DFT results

Within RPBE//r²SCAN+rVV10, the removal of one surface atom as Ni(g) on initially bare Ni(111), after adsorbing 1.6 H per nm² (0.62 nm² cell) (remark: not checked against measurements; an upper bound; its electronic state is in doubt) is found to have a ΔE_rem (minimum over sites found, any ligands supplied by the surface) of 5.21 eV.

cleavage of Pt(CH3)(CO)2* into Pt(CH3)(CO)* and CO* on PtSi(011) terminated by Si (axis convention b < a < c) was studied in optB88-vdW//rev-vdW-DF2 (remark: the same calculation in rev-vdW-DF2 missed its lab check), where its transition-state energy relative to the adsorbed reactant equals 0.24 eV.

The band of the O-H stretch of OH bonded to Hf (one mode per cell) at the reacting site before the step OH* + EtSH → SEt* + H2O on hydroxylated (-111) face of monoclinic-phase HfO2 with singly coordinated OH at 2.3 nm⁻² and bridging OH at 2.3 nm⁻² (simulation cell of 1.3 nm²) was studied in r²SCAN+rVV10, where its average length of the stretching bonds equals 0.961 angstrom and its bond-projected interatomic force constant in Cartesian coordinates equals 49.7 eV/Å².

the uncharged aqueous species [NbO(C2H6O7P2)(OH)(H2O)2] (distorted octahedral, singlet, ligand bound by 2 phosphoryl O, protonated at alcohol O and phosphoryl O ×2; ligand, in any protonation state: 1-hydroxyethane-1,1-diphosphonate) was studied in B3LYP-D4/C-PCM with no outer waters, where its shortest bond length from Nb to the ligand's phosphoryl O equals 2.001 Å, its longest bond length from Nb to the ligand's phosphoryl O equals 2.080 Å, its length of the terminal Nb–oxo bond equals 1.723 angstrom, its r(Nb-OH) equals 1.918 angstrom, its shortest Nb–O(water) distance equals 2.198 angstrom and its d_max(Nb–OH2) equals 2.402 angstrom.